Calculated properties

compound	system	functional	remark	result
N_O with added H near the a-Al2O3/a-InGaZnO4 interface	2.7 Å deep in a-InGaZnO4, measured from interface 2	HISS	one site in one model; a nearby site is lower; a lower state of another sort isn't counted; includes a wider rearrangement of the stack; an unsure charge correction; the passivant doesn't stay bonded at the defect; its depth differs with its charge; not checked against measurements	binding energy of H relative to a free H atom (positive if bound), charge state +3 before and after binding 4.47 eV
N on C's site with added H near the interface of nitrided SiO2 on the polar faces of 4H-SiC	4H-SiC (0001) Si-face/SiO2 after nitridation, interface 1, 3.8 Å into the 4H-SiC	HISS	one site in one model; its depth differs with its charge; not checked against measurements	binding energy of H relative to a free H atom (positive if bound), charge state +1 before and after binding -0.36 eV; E_bind relative to an isolated H atom (Fermi energy at the 4H-SiC VBM, positive for exothermic binding) 2.17 eV
Sn_Ga with added H near the a-Al2O3/a-InGa3Zn2O8 interface	0.7 Å deep in a-InGa3Zn2O8, measured from interface 1	HISS	one site in one model; its depth differs with its charge; not checked against measurements	binding energy of H relative to a free H atom (positive if bound), charge state +1 before and after binding 2.21 eV
oxygen-vacancy–hydrogen complex near the interface of an amorphous HfO2 film on amorphous SiO2	0.8 Å deep in a-SiO2, measured from interface 1	HSE06	one site in one model; a nearby site is lower; a lower state of another sort isn't counted; includes a wider rearrangement of the stack; an unsure charge correction; not checked against measurements	energy gain on capture of a free H atom (positive if bound), Fermi level at the a-HfO2 conduction band minimum 2.86 eV
Mg on Ga's site with added H near the interface of Si3N4 on the polar faces of GaN	5.9 Å into the GaN from interface 1, the Ga face, (0001), of GaN against Si3N4	HISS	one site in one model; not checked against measurements	binding energy with respect to free atomic hydrogen (positive if favorable) for a Fermi level at the GaN valence band edge 4.39 eV; H binding energy E_b (free-atom reference, positive if bound, E_F at GaN midgap) 2.37 eV; H binding energy relative to the gas-phase atom (positive when bound, electron chemical potential at the GaN CBM) 0.34 eV
oxygen-vacancy–hydrogen complex near the interface of an amorphous La2O3 film on amorphous SiO2	6.0 Å deep in a-SiO2, measured from interface 1	HISS	one site in one model; not checked against measurements	binding energy of H relative to a free H atom (positive if bound), charge state 0 before and after binding 1.57 eV
C on O's site with added H near the interface of amorphous Al2O3 on amorphous In3GaZn2O8	5.3 Å into the amorphous In3GaZn2O8 from interface 1	r2SCAN	one site in one model; includes a wider rearrangement of the stack; an unsure charge correction; the passivant doesn't stay bonded at the defect; its depth differs with its charge; not checked against measurements	E_bind of H (isolated-atom reference, positive = stable against loss of the atom), E_F at the amorphous In3GaZn2O8 VBM 4.37 eV; binding energy with respect to atomic H (positive = exothermic binding) at E_F = E_V + E_g/2 of amorphous In3GaZn2O8 3.77 eV; energy gain on capture of a free H atom (positive if bound), Fermi level at the a-In3GaZn2O8 conduction band minimum 3.18 eV
V_O + H near the interface of amorphous SiO2 on beta-Ga2O3(-201)	distance into β-Ga2O3 from interface 1: 1.0 Å	HSE06	one site in one model; the passivant doesn't stay bonded at the defect; an unsure charge correction; its depth differs with its charge; not checked against measurements	binding energy (positive if bound) relative to a free H atom (Fermi level at the VBM of β-Ga2O3) 5.58 eV; binding energy (positive if bound) relative to a free H atom (Fermi level at mid-gap of β-Ga2O3) 3.49 eV
Al on Ga's site with added H near the interface of amorphous Al2O3 on β-Ga2O3(-201)	distance into β-Ga2O3 from interface 1: 0.5 Å	r2SCAN	one site in one model; not checked against measurements	binding energy (positive if bound) relative to a free H atom (Fermi level at the VBM of β-Ga2O3) 4.64 eV; binding energy (positive if bound) relative to a free H atom (Fermi level at mid-gap of β-Ga2O3) 3.13 eV; binding energy (positive if bound) relative to a free H atom (Fermi level at the CBM of β-Ga2O3) 1.62 eV
P_Si–H near the interface of HfO2/SiO2 on Si0.75Ge0.25(001) biaxially strained to Si	3.1 Å from interface 1 into the Si0.75Ge0.25, whose upper (001) face abuts SiO2	HISS	one site in one model; the passivant doesn't stay bonded at the defect; its depth differs with its charge; not checked against measurements	H binding energy E_b (free-atom reference, positive if bound, E_F at Si0.75Ge0.25 midgap) 1.54 eV; H binding energy relative to the gas-phase atom (positive when bound, electron chemical potential at the Si0.75Ge0.25 CBM) 2.12 eV
F on N's site with added H near the interface of SiO2 on the polar faces of GaN	3.2 Å into the GaN from interface 1, the Ga face, (0001), of GaN against SiO2	HSE06	one site in one model; its depth differs with its charge; not checked against measurements	binding energy of H relative to a free H atom (positive if bound), charge state +2 before and after binding 0.20 eV; binding energy of H relative to a free H atom (positive if bound), charge state +1 before and after binding 2.72 eV
N_O with added H near the a-SiO2/a-InGaZnO4 interface	6.3 Å deep in a-InGaZnO4, measured from interface 2	r2SCAN	one site in one model; includes a wider rearrangement of the stack; not checked against measurements	binding energy of H relative to a free H atom (positive if bound), charge state +1 before and after binding 3.69 eV